Computed values

When gaseous RuH2(CO)3 (name: tricarbonyldihydridoruthenium) is calculated with CCSD(T)//ωB97X-D3(BJ) (remark: not checked against measurements), the vertical ionization energy is 9.35 eV, the adiabatic ionization energy (rearranged cation) is 7.88 eV, the VEA is 1.35 eV, the EA_ad is 1.66 eV and the vertical detachment energy of the anion is 1.85 eV.

We ran r2SCAN-D4//ωB97X-D3(BJ) on gaseous SnF3(OH) (name: trifluoro(hydroxo)tin) (remark: not checked against measurements) and found that its vertical ionization energy is 12.77 eV, its adiabatic ionization energy is 11.94 eV, its VEA is 1.12 eV, its EA_ad is 2.19 eV and its vertical detachment energy of the anion is 3.61 eV.

When gaseous Ag(CO) (name: carbonylsilver) is calculated with B2GP-PLYP-D3(BJ)//ωB97X-D3(BJ) (remark: not checked against measurements), the vertical ionization energy is 7.05 eV, the adiabatic ionization energy is 6.51 eV, the VEA is 1.02 eV, the electron affinity (adiabatic, anion in loosely held pieces) is 1.15 eV and the VDE (fragmented anion, loosely held together) is 1.18 eV.

We ran B2GP-PLYP-D3(BJ)//ωB97X-D3(BJ) on gaseous ZnMe(OiPr) (name: isopropoxo(methyl)zinc) (remark: not checked against measurements) and found that its vertical ionization energy is 9.31 eV and its adiabatic ionization energy is 8.90 eV.

We ran r2SCAN-D4//ωB97X-D3(BJ) on gaseous OsI4 (name: osmium tetraiodide) (remark: not checked against measurements) and found that its vertical ionization energy is 7.69 eV and its EA_ad is 3.04 eV.

When gaseous GaCl3(NMe3) (name: trichloro(trimethylamine)gallium) is calculated with r2SCAN-D4//ωB97X-D3(BJ) (remark: not checked against measurements), the vertical ionization energy is 9.99 eV, the adiabatic ionisation potential (AIP) for forming the cation as weakly bound fragments is 8.82 eV, the EA_ad is 0.58 eV and the vertical detachment energy of the anion is 2.15 eV.

When gaseous SnMeF3 (name: trifluoro(methyl)tin) is calculated with r2SCAN-D4//ωB97X-D3(BJ) (remark: not checked against measurements), the vertical ionization energy is 12.01 eV, the adiabatic ionization energy is 11.23 eV, the VEA is 0.36 eV, the EA_ad is 1.43 eV and the vertical detachment energy of the anion is 2.99 eV.

We ran ωB97M-V//ωB97X-D3(BJ) on gaseous ZnMe(tBu) (name: (tert-butyl)(methyl)zinc) and found that its vertical ionization energy is 8.38 eV.

We ran r2SCAN-D4//ωB97X-D3(BJ) on gaseous FeI2(CO)4 (name: tetracarbonyldiiodoiron) (remark: not checked against measurements) and found that its vertical ionization energy is 8.19 eV, its adiabatic ionization energy (rearranged cation) is 8.11 eV and its EA_ad is 2.60 eV.

When gaseous ZnCl(OMe) (name: chloro(methoxo)zinc) is calculated with B2GP-PLYP-D3(BJ)//ωB97X-D3(BJ) (remark: not checked against measurements), the vertical ionization energy is 10.23 eV, the adiabatic ionization energy is 9.85 eV, the EA_ad is 0.75 eV and the vertical detachment energy of the anion is 2.09 eV.

We ran r2SCAN-D4//ωB97X-D3(BJ) on gaseous Ge(tBu)Cl3 (name: (tert-butyl)trichlorogermane) (remark: not checked against measurements) and found that its vertical ionization energy is 9.89 eV, its adiabatic ionization energy is 9.14 eV, its EA_ad is 1.35 eV and its vertical detachment energy of the anion is 2.84 eV.

When gaseous SiH3(OCH2CF3) (name: (2,2,2-trifluoroethoxy)silane) is calculated with B2GP-PLYP-D3(BJ)//ωB97X-D3(BJ) (remark: not checked against measurements), the vertical ionization energy is 11.30 eV and the adiabatic ionisation potential (AIP) for forming the cation as weakly bound fragments is 10.28 eV.

We ran PBE0-D3(BJ)//ωB97X-D3(BJ) on gaseous Nb(NEt2)3 (name: tris(diethylamido)niobium) (remark: not checked against measurements) and found that its vertical ionization energy is 5.38 eV, its adiabatic ionization energy (rearranged cation) is 4.80 eV, its EA_ad is 0.32 eV and its vertical detachment energy of the anion is 0.84 eV.

When gaseous InCl2(AsH3) (name: (arsine)dichloroindium) is calculated with ωB97M-V//ωB97X-D3(BJ) (remark: not checked against measurements), the vertical ionization energy is 8.15 eV, the adiabatic ionization energy is 7.02 eV, the VEA is 2.19 eV, the EA_ad is 3.15 eV and the vertical detachment energy of the anion is 3.77 eV.

When gaseous AlH(OH2) (name: aquahydridoaluminium) is calculated with PBE0-D3(BJ)//ωB97X-D3(BJ) (remark: not checked against measurements; a structure keeps a stray imaginary mode), the vertical ionization energy is 6.99 eV, the adiabatic ionization energy is 6.73 eV and the electron affinity (adiabatic, anion in loosely held pieces) is 0.37 eV.

When gaseous Hf(NMe2)2(OiPr) (name: bis(dimethylamido)(isopropoxo)hafnium) is calculated with PBE0-D3(BJ)//ωB97X-D3(BJ) (remark: not checked against measurements), the vertical ionization energy is 5.65 eV, the adiabatic ionization energy is 5.39 eV, the VEA is 0.07 eV, the EA_ad is 0.11 eV and the vertical detachment energy of the anion is 0.31 eV.

We ran r2SCAN-D4//ωB97X-D3(BJ) on gaseous RhH(PF3)4 (name: hydridotetrakis(trifluorophosphine)rhodium) (remark: not checked against measurements) and found that its vertical ionization energy is 9.22 eV, its adiabatic ionization energy is 8.15 eV, its EA_ad is 1.20 eV and its vertical detachment energy of the anion is 2.59 eV.

When gaseous InFI2 (name: fluorodiiodoindium) is calculated with CCSD(T)//ωB97X-D3(BJ) (remark: not checked against measurements), the vertical ionization energy is 10.01 eV, the adiabatic ionization energy is 9.82 eV and the EA_ad is 2.38 eV.

We ran CCSD(T)//ωB97X-D3(BJ) on gaseous AlHMe2 (name: hydridodimethylaluminium (DMAH)) and found that its vertical ionization energy is 10.18 eV and its adiabatic ionization energy is 9.26 eV.

When gaseous TiCp(NH2) (name: amido(cyclopentadienyl)titanium) is calculated with B2GP-PLYP-D3(BJ)//ωB97X-D3(BJ) (remark: not checked against measurements), the vertical ionization energy is 6.05 eV and the adiabatic ionization energy is 5.98 eV.

When gaseous GaCpMe2 (name: (cyclopentadienyl)dimethylgallium) is calculated with B2GP-PLYP-D3(BJ)//ωB97X-D3(BJ) (remark: not checked against measurements), the vertical ionization energy is 8.32 eV, the adiabatic ionization energy is 7.75 eV, the adiabatic electron affinity EA_ad (anion undergoes rearrangement) is 0.11 eV and the VDE (rearranged anion) is 1.14 eV.

When gaseous SiH2F(NsBu2) (name: (di-sec-butylamino)fluorosilane) is calculated with ωB97M-V//ωB97X-D3(BJ) (remark: not checked against measurements), the vertical ionization energy is 8.47 eV and the adiabatic ionization energy is 7.98 eV.

When gaseous GeF4(OMe2) (name: (dimethyl ether)tetrafluorogermanium) is calculated with B2GP-PLYP-D3(BJ)//ωB97X-D3(BJ) (remark: not checked against measurements), the vertical ionization energy is 11.86 eV, the adiabatic ionisation potential (AIP) for forming the cation as weakly bound fragments is 10.11 eV, the electron affinity (adiabatic, anion in loosely held pieces) is 1.16 eV and the VDE (fragmented anion, loosely held together) is 3.90 eV.

When gaseous SnFI2 (name: fluorodiiodotin) is calculated with CCSD(T)//ωB97X-D3(BJ) (remark: not checked against measurements), the vertical ionization energy is 8.72 eV, the adiabatic ionization energy is 8.13 eV and the EA_ad is 3.96 eV.

We ran r2SCAN-D4//ωB97X-D3(BJ) on gaseous CdS (name: cadmium monosulfide) (remark: not checked against measurements) and found that its vertical ionization energy is 8.25 eV, its adiabatic ionization energy is 8.19 eV, its VEA is 2.42 eV, its EA_ad is 2.47 eV and its vertical detachment energy of the anion is 2.51 eV.

When gaseous NbF4(NHMe) (name: tetrafluoro(methylamido)niobium) is calculated with B2GP-PLYP-D3(BJ)//ωB97X-D3(BJ) (remark: not checked against measurements), the vertical ionization energy is 10.43 eV, the VEA is 0.92 eV, the EA_ad is 1.54 eV and the vertical detachment energy of the anion is 2.03 eV.

We ran r2SCAN-D4//ωB97X-D3(BJ) on gaseous PtF5 (name: platinum pentafluoride) (remark: not checked against measurements) and found that its vertical ionization energy is 12.47 eV, its adiabatic ionization energy is 12.42 eV, its VEA is 4.74 eV, its EA_ad is 5.10 eV and its vertical detachment energy of the anion is 5.27 eV.

When gaseous NiCl2(cod) (name: dichloro(1,5-cyclooctadiene)nickel) is calculated with B2GP-PLYP-D3(BJ)//ωB97X-D3(BJ) (remark: not checked against measurements), the vertical ionization energy is 9.07 eV, the adiabatic ionization energy (rearranged cation) is 8.71 eV, the VEA is 2.37 eV and the EA_ad is 2.85 eV.

We ran PBE0-D3(BJ)//ωB97X-D3(BJ) on gaseous Se(OMe) (name: methoxoselenium) (remark: not checked against measurements) and found that its vertical ionization energy is 8.85 eV, its adiabatic ionization energy is 8.69 eV, its VEA is 1.55 eV, its EA_ad is 1.77 eV and its vertical detachment energy of the anion is 1.89 eV.

We ran r2SCAN-D4//ωB97X-D3(BJ) on gaseous TiCl4(OH2) (name: aquatetrachlorotitanium) (remark: not checked against measurements) and found that its vertical ionization energy is 10.47 eV, its adiabatic ionization energy is 9.87 eV, its VEA is 1.82 eV, its EA_ad is 2.44 eV and its vertical detachment energy of the anion is 2.83 eV.

When gaseous O2CH (name: the neutral radical of the formato ligand) is calculated with r2SCAN-D4//ωB97X-D3(BJ) (remark: not checked against measurements), the vertical ionization energy is 11.87 eV, the adiabatic ionization energy (rearranged cation) is 7.80 eV, the VEA is 2.91 eV and the vertical detachment energy of the anion is 3.43 eV.

When gaseous Ni(CO)2(PMe3) (name: dicarbonyl(trimethylphosphine)nickel) is calculated with ωB97M-V//ωB97X-D3(BJ) (remark: not checked against measurements; the double hybrid and the other functionals disagree), the vertical ionization energy is 7.08 eV, the adiabatic ionization energy is 6.41 eV, the VEA is 0.09 eV, the EA_ad is 0.26 eV and the vertical detachment energy of the anion is 0.41 eV.